Relaxed structures from a DFT study of gaseous MnCp(CO)2(OH2); name: aquadicarbonyl(cyclopentadienyl)manganese

They can include metastable forms and fragments. An ion may have rearranged or come apart. Learned potentials proposed many of the starting structures.

The neutral form of MnCp(CO)2(OH2) (7 C, 7 H, 1 Mn and 3 O atoms, singlet), relaxed in ωB97X-D3(BJ):
18
pbc="F F F"
Mn -0.052 -0.468 -0.019
C 1.467 0.923 -0.496
C 1.291 0.875 0.909
C -0.049 1.298 1.208
C -0.676 1.608 -0.026
C 0.237 1.377 -1.086
H 2.38 0.669 -1.034
H 2.047 0.58 1.637
H -0.49 1.395 2.199
H -1.718 1.904 -0.145
H 0.052 1.541 -2.146
C 0.221 -1.655 1.29
O 0.481 -2.368 2.159
C 0.554 -1.573 -1.288
O 1.032 -2.232 -2.107
O -2.133 -0.926 -0.299
H -2.233 -1.396 -1.136
H -2.408 -1.553 0.381

The cation of MnCp(CO)2(OH2) (7 C, 7 H, 1 Mn and 3 O atoms, charge +1, doublet), relaxed in ωB97X-D3(BJ):
18
pbc="F F F"
Mn 0.344 0.162 -0.283
C -0.645 0.086 1.643
C -1.481 0.718 0.688
C -1.728 -0.21 -0.372
C -1.061 -1.431 -0.037
C -0.386 -1.24 1.195
H -0.265 0.545 2.557
H -1.867 1.736 0.752
H -2.36 -0.039 -1.243
H -1.07 -2.349 -0.626
H 0.229 -1.984 1.704
C 0.352 1.863 -1.114
O 0.302 2.88 -1.606
C 0.81 -0.58 -1.961
O 1.038 -1.044 -2.966
O 2.245 0.278 0.417
H 2.515 0.017 1.307
H 3.027 0.59 -0.056

The anion of MnCp(CO)2(OH2) (7 C, 7 H, 1 Mn and 3 O atoms, charge -1, doublet), relaxed in ωB97X-D3(BJ):
18
pbc="F F F"
Mn 0.546 0.243 -0.409
C 0.26 2.119 0.738
C -0.831 1.918 -0.15
C -1.472 0.686 0.21
C -0.756 0.125 1.307
C 0.326 1.009 1.623
H 0.967 2.95 0.703
H -1.136 2.586 -0.955
H -2.356 0.264 -0.268
H -0.985 -0.813 1.814
H 1.065 0.859 2.411
C 0.503 -0.046 -2.149
O 0.456 -0.252 -3.305
C 1.748 -1.025 -0.237
O 2.493 -1.933 -0.116
O -0.613 -3.136 -0.402
H 0.307 -3.378 -0.236
H -0.519 -2.179 -0.579

The neutral form of Mn(CO)2(OH2) (2 C, 2 H, 1 Mn and 3 O atoms, quartet), relaxed in ωB97X-D3(BJ):
8
pbc="F F F"
Mn 0.02 0.044 0.1
C 1.416 -1.045 -0.55
O 2.293 -1.596 -1.059
C 0.663 1.133 -1.299
O 1.163 1.679 -2.185
O -1.502 0.013 1.554
H -1.781 -0.813 1.96
H -2.272 0.585 1.479

The cation of Mn(CO)2(OH2) (2 C, 2 H, 1 Mn and 3 O atoms, charge +1, quintet), relaxed in ωB97X-D3(BJ):
8
pbc="F F F"
Mn 0.045 0.003 -0.046
C 1.437 -1.425 -0.501
O 2.204 -2.209 -0.751
C 0.656 1.421 -1.387
O 0.995 2.2 -2.124
O -1.497 0.003 1.348
H -1.709 -0.709 1.963
H -2.131 0.715 1.497

The anion of Mn(CO)2(OH2) (2 C, 2 H, 1 Mn and 3 O atoms, charge -1, quintet), relaxed in ωB97X-D3(BJ):
8
pbc="F F F"
Mn 0.347 -1.265 -2.482
C 0.36 -1.538 -0.572
O 0.333 -1.557 0.602
C -0.08 0.411 -1.628
O -0.328 1.356 -0.976
O -0.251 1.05 2.044
H -0.337 1.419 1.156
H -0.045 0.125 1.856
